DFT results

Crystal, Symmetry, Functional, Deformation potential constant E_1 for electrons [eV]
2H-SnS2, P-3m1, "strained cells' levels (r²SCAN, without spin-orbit coupling)", 2.4